decomposition of adsorbed Ru(C<sub>2</sub>H<sub>5</sub>)Cl(CO)<sub>3</sub> to adsorbed RuCl(CO)<sub>3</sub> and adsorbed C<sub>2</sub>H<sub>5</sub> on the Ru(0001) surface / optB88-vdW//rev-vdW-DF2 (remark: this method puts whole depositions too far uphill; a ligand is bound by another atom than usual) / reaction energy at infinite separation of the adsorbed species -0.58 eV
decomposition of adsorbed CH<sub>2</sub>CH(O)CHCH to adsorbed CH<sub>2</sub>CHO and adsorbed C<sub>2</sub>H<sub>2</sub> on the Mo(110) surface / optB88-vdW//rev-vdW-DF2 (remark: not checked against measurements) / reaction energy at infinite separation of the adsorbed species -1.04 eV